Q: What does r2SCAN+rVV10 give for the reaction B2H6(g) → BH3* + BH3(g) (dissociative adsorption; one BH3 stays on the Si atom) at the two atoms of one dimer (bare Si and bare Sb) on Si(001)-(2×1) with all other surface sites capped by H (2.36 nm² surface cell) (remark: this method missed its lab check on barriers; no saddle was found; other bonds change too; the surface rearranged as it relaxed)?
A: The energy barrier measured from the start of the path is 1.37 eV and the Ea,overall incl. desorption (largest energy increase from any state to a later one) is 1.37 eV.

Task: estimate the PBE0-D3(BJ) result for gaseous IrI4.
Answer: total dipole moment 0.25 D, E_HOMO -6.83 eV, computed HOMO–LUMO gap 2.25 eV, zero-point vibrational energy 6.2 kJ mol⁻¹, standard-state entropy at 298 K 451 J/(mol K) and harmonic frequency of the mode with the highest IR intensity 223 cm^-1

Task: estimate the HSE06 on r2SCAN geometries result for an O atom (neighbours Ga at 1.82 Å (which has 3 O), Zn at 1.91 Å (4 O), Zn at 1.91 Å (4 O); 3.28 Å from the defect) at an O vacancy (charge +1; the missing O was bonded to 1 Ga and 2 Zn; nearest metals Ga at 1.8 Å, Zn at 1.9 Å, Zn at 2.2 Å, Zn at 3.2 Å and Zn at 3.5 Å) in a-InGaZnO₄ (low density, 5.53 g/cc) (remark: a learned potential made the glass; this form is never the stable one in HSE06).
Answer: s-orbital spin population in the atom's PAW sphere 0.009 electrons and p-orbital spin population in the atom's PAW sphere 0.059 electrons

Task: estimate the PBEsol on r2SCAN+rVV10 geometries result for a (100)-oriented TiO₂/GeO₂ superlattice in the rutile structure (stacking: 3/1 cation planes, applied stress: none, space group: P2/m, reference axes: ideal rutile cell) (remark: not checked against measurements).
Answer: average Born effective charge of Ti along the a axis 5.43 e, average Ti Born charge Z* parallel to b 5.67 e, average Born effective charge of Ti along the c axis 7.66 e, average Born effective charge of Ge along the a axis 5.82 e, average Ge Born charge Z* parallel to b 5.20 e and average Born effective charge of Ge along the c axis 4.46 e

Task: estimate the RPBE//rev-vdW-DF2 result for MoF₆* on Si-terminated Mo₃Si(110) (remark: the same calculation in rev-vdW-DF2 missed its lab check on binding energies).
Answer: harmonic Gibbs free energy of adsorption at 10 Pa and 200 °C -0.12 eV, harmonic Gibbs free energy of adsorption at 10 Pa and 300 °C 0.11 eV and harmonic Gibbs free energy of adsorption at 10 Pa and 400 °C 0.33 eV

Q: What does ωB97M-V/SMD//B3LYP-D4 give for the second transition state in the aqueous cleavage of the Si-O bond of Si(OH)3-OSiH3 (a cluster model of SiO2) by acid hydrolysis with H3O⁺ (no further explicit waters, etchant at 1 mol/L, associative path; at this point: Si-O breaks)?
A: The Wiberg bond order between the central Si and the leaving O is 0.03, the central Si atomic charge (IAO) is 1.99 e and the IAO atomic charge on the departing O atom is -0.88 e.

Task: estimate the dielectric-dependent r2SCAN hybrid on r2SCAN geometries result for the perfect screw dislocation in ZnS (space group F-43m) (Burgers vector 1/2⟨110⟩, line along ⟨110⟩, core structure: shuffle set, in the middle of a six-membered ring, dipole array with cores 19 Å apart) (remark: the same calculation in HSE06 missed its lab check).
Answer: energy of the highest occupied state above the bulk valence band maximum, for a bulk band gap of 3.95 eV 0.13 eV and lowest unoccupied state above the bulk valence band maximum, for a bulk band gap of 3.95 eV 3.75 eV

Q: What does DFT-r2SCAN give for polar orthorhombic (Pca21) ZrO2 with Mg on 3.12% of the cation sites and compensating vacancies on 1.56% of the O sites ((111) film at -1% biaxial strain, one quasi-random Zr31MgO63 cell, uniform polarization reversal with the polar and spacer layers swapping roles) (remark: the same calculation in r2SCAN+rVV10 missed its lab check; real films switch at far lower fields)?
A: The intrinsic coercive field from max. dE/dP along the path, forward switching is 8.4 MV/cm and the ideal coercive field from the steepest point of the switching energy profile, backward is 5.5 MV/cm.

Task: estimate the DD-PBE0 on HSE06 geometries result for a single vacancy adjacent to oxygen on a lattice site in cubic diamond (C) (charge state 0, S = 1, approximately C_3v symmetry) (remark: such values missed their lab check; not corrected for spin contamination).
Answer: ZFS parameter D (spin-spin only) 3384 MHz and magnitude of the spin-spin contribution to the fine-structure parameter E 0.00 MHz

Task: estimate the r2SCAN+rVV10 result for a Si atom (bonded to 2 H and 2 Cl) of intact adsorbed SiH2Cl2 on bare RuAl(110) surface (at a coverage of 1.00/nm²) (remark: at best metastable, as a reacted form is lower).
Answer: internuclear distance of the silicon-hydrogen bond 1.47 angstrom, internuclear distance of the silicon-chlorine bond 2.06 angstrom and height above the topmost non-hydrogen atom of the adsorbate-free surface 3.4 angstrom

Task: estimate the DFT-r2SCAN result for a substrate-free layer, 1.1 nm thick, parallel to the (100) plane of Mo (space group #229) (slab of 7 atomic layers, ordered H adlayer (10.1 atoms/nm²) on the top surface).
Answer: density of states at the Fermi energy per conductor atom 0.823 states/(eV atom)

Task: estimate the DFT-PBEsol result for the band of the rock of CH3 bonded to C (mixed with the skeletal bend at N bonded to two C and Hf; skeletal bend at Hf bonded to Ge and three N; the 4th highest in wavenumber of 4 such; 2 modes per cell) at the reacting site after the step Ge-H* + Hf(NEtMe)4 → Ge-Hf(NEtMe)3* + HNEtMe on Ge(100)-(2×1):H with one H bonded to each Ge of every dimer (cell area 1.3 nm²) (remark: not checked against measurements; the product may have lower forms; rough, from few k-points).
Answer: IR band intensity per simulation cell (sum over both field directions parallel to the surface) 41 km/mol

Q: What does r2SCAN+rVV10 give for a surface Si atom (bonded to 3 Si, and to Co of the adsorbate; 0.2 Å below the adsorbate-free surface's top heavy atom; one of 2 alike) beside the adsorbed product of the step Si-H* + CoCp2 → Si-Co(C5H5)* + CpH on Si(100)-(2×1), with one H on each dimer atom (coverage 0.85 per nm²) (remark: the product may have lower forms)?
A: The lower end of the Si–Si bond-length range is 2.29 angstrom, the Si-Si bond length (max) is 2.38 angstrom and the bond length between surface Si and adsorbate Co is 2.31 angstrom.

Q: What does rev-vdW-DF2 give for iPr-amd adsorbed on Al/Co-terminated CoAl(110) (iPr-amd: N,N'-diisopropylacetamidinate)?
A: The total net Bader charge summed over the adsorbate atoms is -1.22 e, the ΔΦ_ads at an area of 1.6 nm² per adsorbate is -0.89 eV and the highest harmonic wavenumber of the adsorbate is 3072 cm^-1.

Q: What does r2SCAN+rVV10 give for isolated Pd atom on defective free-standing ML 1H-MoSe₂ (one V_Se, upper Se sublayer) (adsorption site on approach from below)?
A: The net atomic charge of Pd from Bader analysis is 0.08 e, the Hirshfeld-partitioned spin magnetization on Pd is 0.00 μB, the total spin magnetic moment is 0 μB, the shortest palladium–selenium distance is 2.41 angstrom and the shortest palladium–molybdenum distance is 2.86 angstrom.

Q: What does r2SCAN with HSE06 band edges give for vanadium (V, which isn't a vacancy) on Si's site in GeSi3 (space group P-4m2) (an ordered alloy, on the 2g site with 2 Si + 2 Ge neighbours at a mean 2.38 Å) (remark: less sure for a partly filled d or f shell; this method missed its lab check)?
A: The ε(0/−) − Ev is 0.22 eV and the Ec − ε(0/−) is 0.70 eV.

Task: estimate the DFT-r2SCAN result for an In atom (bonded to 4 O; 3.25 Å from the defect) at interstitial H (charge -1; as a hydroxyl; nearest metals Zn at 2.5 Å, In at 2.6 Å, Zn at 2.6 Å, Zn at 2.9 Å and Zn at 3.0 Å) in amorphous InGaZnO_x (In/Ga/Zn molar ratio 1/1/2) (remark: not checked against measurements; a learned potential made the glass; it may ionize in a larger cell; metals trap two of the electrons, and in HSE06 such forms are almost never as stable as charge +1; includes a lasting rearrangement of the glass; without the cell's charged background, about 0.2 eV higher per unit of positive charge; with the core hole its sign may differ).
Answer: In 1s binding energy shift without final-state effects, relative to the In average in the defect-free film 0.09 eV and In 1s BE shift (initial state only, same atom, defective minus pristine) 0.01 eV

Q: What does r2SCAN+rVV10 give for the Pt(111)/wz-Al₀.₆₇Sc₀.₃₃N(0001)/Pt(111) heterostructure under short-circuit conditions (10 cation layers thick, ordered alloy with minority cations in zigzag chains, fcc Pt strained to match the film, abrupt interfaces, single domain) (remark: not checked against measurements)?
A: The minimum principal strain of the electrode matched to the film (tensile positive) is 1.3 % and the maximum principal strain of the electrode matched to the film (tensile positive) is 1.8 %.

Task: estimate the DFT-HSE06 result for a phosphorus-on-nitrogen substitution in β-Si₃N₄ (charge -1, spin 1/2, on the N site with 3 Si at a mean 1.74 Å, about C1 symmetry, nucleus: Si with 4 N at 1.73 to 1.75 Å, 3.16 Å from the atom with the most spin) (remark: this charge is never the stable one; the isotropic part lacks core polarization).
Answer: ²⁹Si a_iso -82.6 MHz and axial spin-dipolar term b of the ²⁹Si A-tensor (A∥ = a_iso + 2b) -3.69 MHz

Q: What does r2SCAN-D4//ωB97X-D3(BJ) give for the gas-phase dissociative ionization e⁻ + Cu(NMe2) → Cu + NMe2⁺ + 2 e⁻ (remark: not checked against measurements; a ground state's spin is unsure; the ion is taken intact, though it has a lower isomer)?
A: The thermochemical threshold at 0 K is 10.51 eV.

Q: What does transition-state theory with Eckart tunneling on PW6B95-D3(BJ)//ωB97X-D3(BJ) give for the gas-phase insertion SiHCl3 + SiH2 → SiH3SiCl3 (remark: the same calculation in ωB97M-V missed its lab check on rates; part of the path wasn't followed, so the barrier may be higher; overstated, as the saddle lies below the reactants; may be far slower at low pressure)?
A: The common logarithm of the high-pressure limiting rate coefficient in cm³ molecule⁻¹ s⁻¹ at 100 °C is -10.0, the common logarithm of the high-pressure limiting rate coefficient in cm³ molecule⁻¹ s⁻¹ at 200 °C is -10.5, the common logarithm of the high-pressure limiting rate coefficient in cm³ molecule⁻¹ s⁻¹ at 300 °C is -11.0 and the common logarithm of the high-pressure limiting rate coefficient in cm³ molecule⁻¹ s⁻¹ at 400 °C is -11.2.

Task: estimate the r2SCAN+rVV10 result for isolated Sc atom on defective free-standing ML 1H-WSe₂ (one V_Se, upper Se sublayer) (adsorption site on approach from below).
Answer: net atomic charge of Sc from Bader analysis 1.36 e, Hirshfeld-partitioned spin magnetization on Sc 0.81 μB, total spin magnetic moment 1 μB, shortest scandium–selenium distance 2.51 angstrom and shortest scandium–tungsten distance 3.29 angstrom

Task: estimate the r2SCAN+rVV10//rev-vdW-DF2 result for CCHCHCHC(C)O(ads) → CCHCHCC(C)O(ads) + H(ads) on the Ir(211) surface (remark: not checked against measurements).
Answer: energy change of the surface reaction, each species adsorbed on its own -0.24 eV

Q: What does CCSD(T)//ωB97X-D3(BJ) give for the gas-phase reaction SiCl(CH3)3 + SiH3NHSiH3 → Si(CH3)3(N(SiH3)2) + HCl (second reactant: a molecular model of an imide bridge; surface modeled: silicon nitride) (remark: not checked against measurements)?
A: The activation enthalpy ΔH‡ at 298 K for the singlet pathway from isolated reactants is 123.6 kJ mol⁻¹.

Task: estimate the RPBE on r2SCAN geometries result for a primary knock-on carbon atom in SiC (space group #186) (4H polytype, on one of the polytype's inequivalent sites, bonded to 4 Si, 192-atom cell at 0 K, kicked about 3° off [11-20], 36° from pointing at a bonded neighbour, on a line that passes 0.2 Å from the C atom 3.1 Å ahead, one trajectory after a recoil of 20.6 eV) (remark: not checked against measurements).
Answer: stored energy E_stored of the displacement damage after structural relaxation 9.75 eV

Q: What does HSE06 on r2SCAN geometries give for an O atom (bonded to 1 In and 2 Ga; to 2 In and 2 Ga without the defect; 2.99 Å from the defect) at an O vacancy holding two H (charge +2; as one H on metal and a hydroxyl; the missing O was bonded to 1 In, 1 Ga and 2 Zn; nearest metals Zn at 1.8 Å, Zn at 2.0 Å, Ga at 2.2 Å, In at 2.9 Å and Zn at 3.3 Å) in amorphous InGaZnO_x (In/Ga/Zn molar ratio 2/1/2) (remark: such values missed their lab check; a learned potential made the glass)?
A: The ¹⁷O quadrupole coupling C_Q (eQV_zz/h) is 5.09 MHz.

Q: What does ωB97M-V/C-PCM//B3LYP-D4 with no outer waters give for the ligand substitution [Co(H₂O)₆]²⁺ + SO₄²⁻ ⇄ [Co(SO₄)(H₂O)₅]⁰ + H₂O in aqueous medium (ligand, in any protonation state: sulfate) (remark: the same calculation in ωB97M-V/SMD missed its lab check)?
A: The log₁₀ K_bind (25 °C) is 16.4.

Task: estimate the DFT-HSE06 result for a silver-on-indium substitution in InAl₇N₈ (space group #8) (alloy with ordered site occupancies).
Answer: minimum Ag–N interatomic distance in charge state +1 2.11 angstrom, off-center distance of the Ag dopant, charge state +1 0.00 angstrom, minimum Ag–N interatomic distance in charge state 0 2.12 angstrom, off-center distance of the Ag dopant, charge state 0 0.07 angstrom, minimum Ag–N interatomic distance in charge state -1 2.14 angstrom and off-center distance of the Ag dopant, charge state -1 0.07 angstrom

Q: What does DFT-r2SCAN give for a substrate-free layer, 1.79 nm thick, parallel to the (100) plane of NiSi₂ (space group #225) (13 atomic planes, top and bottom surfaces terminated by silicon)?
A: The density of states at the Fermi level is 0.300 states/(eV atom).

Q: What does DFT-r2SCAN give for Cl substituting for Al at the Σ5 (310)[001] symmetric tilt grain boundary in RhAl with the CsCl structure (Al-site substitution, d = 1.2 Å from the GB plane, GB area per solute 0.84 nm²) (remark: not checked against measurements)?
A: The solute segregation energy, referenced to a substitutional site in bulk RhAl (negative values favour segregation) is -1.47 eV.

Task: estimate the r2SCAN+rVV10//rev-vdW-DF2 result for AlI3 adsorbed on Al-terminated θ-CuAl2(001) (remark: the same calculation in rev-vdW-DF2 missed its lab check; some starts fell apart, so it may be short-lived).
Answer: adsorption energy (negative values indicate binding) -2.13 eV and ΔEf (vs. Al(s), HI(g), H₂(g)) -4.97 eV

Q: What does rev-vdW-DF2 on r2SCAN+rVV10 geometries give for the reaction Si-O + H2S → Si-SH + H-O of one molecule with one Si-O bond in a-SiO₂ (one site chosen for a low-lying TS, d(Si–O) = 1.63 Å, ∠Si–O–Si = 117°, 4 O on the attacked Si, 2 Si on the leaving O) (remark: barely checked against measurements; a learned potential made the glass; probably about 0.2 eV too low, to judge by coupled cluster on molecules)?
A: The TS energy (relative to the isolated molecule and bare glass) is 1.01 eV and the barrier height from the molecule's lowest-energy configuration adjacent to the bond is 1.20 eV.